DFT results

With HSE06, we obtain for Pd substituting for Au in Ba2MgAu6Si [R-3m] (1 in 18) a substitution energy of -0.50 eV. Calculations on antimony incorporated on the molybdenum sublattice in scheelite-type MoBaO4 [No. 88] (1 in every 8 substituted) with PBEsol yield a net spin moment of the cell of 1 μB and a largest spin moment on one atom of 0.157 μB. With rVV10, we obtain for a sheet of Pt4S3Se5 [Pm] (2 layers) (remark: doubtful) an ionization energy of 5.26 eV. Calculations on Rb2PdH4 [I4/mmm] with r2SCAN yield a mean electron effective mass of 0.79 m_e.